Simulation summary

GaAl2Sb3 (P3m1, No. 156); PET-OMat-S (machine-learned potential); volume per atom: 30 A^3/atom
SnSbF5 (P1, No. 1), in the GeSbF5 lattice; HSEsol; theoretical lowest direct bandgap: 5.068 eV
VPbGe (P3112, No. 151); WC (remark: doubtful: the smearing may have much effect on the result); DOS near E_F (about ±0.2 eV): 0.786 states/eV per atom; spin polarization near E_F: 14.61 %; maximum atom-resolved spin moment: 0.206 μ_B
Ni10SnSiSe4 (Cmmm); r2SCAN+rVV10; lattice constant a: 5.122 Å; unit-cell parameter b: 17.83 Å; lattice constant c: 5.123 Å; density: 7.450 g/cm³; mean nearest-neighbour distance: 2.368 Å; d_min(Ni–first shell): 2.319 Å